Computed values

| formula | space group | system | theory | remark | result |
|---|---|---|---|---|---|
| Au3In4Sn | No. 99 | - | rev-vdW-DF2 | - | density of electronic states g(E) within roughly 0.2 eV on either side of the Fermi level 0.342 states/eV per atom |
| β′-AlNi2Ti | - | +1.6% biaxial strain parallel to (001), zero out-of-plane strain | MACE-MPA-0 (machine-learned potential) | - | energy relative to the unstrained structure 6.309 meV atom⁻¹; half-trace of the in-plane stress tensor (compression negative) 4.764 GPa |
| Fe3GeO4 | No. 121 | at 6 GPa | DFT-r2SCAN | not the ground state | density of electronic states g(E) within roughly 0.2 eV on either side of the Fermi level 0.345 states/eV per atom; near-E_F spin polarization -100 %; largest local magnetic moment (spin contribution) 3.580 μ_B |
| Ge2Lu2O5 | No. 164 | in the unit cell of Sc2Ge2O5 | rev-vdW-DF2 | doubtful | hole effective mass m_h* harmonically averaged over directions 1.340 m_0 |
| As5S3SbSe6 | No. 8 | ε = +3% along [100], all other strain components zero | LMBJ | - | calculated band-gap energy 0.8 eV |
| Co4Fe2MnPt2 | No. 156 | - | rVV10 | - | total magnetic moment per atom 1.5 μ_B/atom |
| Mn4ScTa | No. 123 | - | PET-OMat-S (machine-learned potential) | - | volume per atom 14 Å3/atom |
| Ruddlesden–Popper O7Ru2Sr3 | No. 139 | shear strain of +5.4% between the [110] and [001] directions | DFT-HSE06 | - | total magnetic moment per atom 0.3 μ_B/atom |
| InPd2Ta | No. 123 | - | AM05 | - | density of electronic states g(E) within roughly 0.2 eV on either side of the Fermi level 0.771 states/eV per atom; average Fermi velocity 3.358 10⁵ m/s |
| Mo5Ni2 | C2/m | at 3 GPa | HISS | - | density of electronic states g(E) within roughly 0.2 eV on either side of the Fermi level 0.492 states/eV per atom |
| Sc3Ag3VTe8 | R-3m | - | HISS | - | total magnetic moment per atom 0.2 μ_B/atom |
| Te2Ti | No. 194 | - | RPA@r2SCAN | - | energy relative to the 1T phase 100.5 meV atom⁻¹ |
| ordered Cd0.5Mg0.5S0.5Te0.5 | No. 119 | - | DFT-r2SCAN | - | lattice parameter a 5.730 Å; c-axis length 11.38 Å; volumetric mass density 5.269 g/cm3; avg. NN distance r_NN 2.666 Å; minimum first-shell coordination distance d_min of Cd 2.641 Å; maximum distance from Cd to its first-shell neighbors 3.050 Å |
| As3FeLa2Rh4 | No. 115 | - | DFT-HSE06 | - | density of electronic states g(E) within roughly 0.2 eV on either side of the Fermi level 0.323 states/eV per atom; near-E_F spin polarization -34.57 %; largest local magnetic moment (spin contribution) 3.348 μ_B |
| K2NbRuO6 | Fm-3m | - | MS2 | - | density of electronic states g(E) within roughly 0.2 eV on either side of the Fermi level 0.547 states/eV per atom |
| B4Co2Ta | No. 71 | - | DFT-PBEsol | - | lowest Γ-point phonon frequency excluding acoustic modes (imaginary reported as negative) 172.1 cm⁻¹ |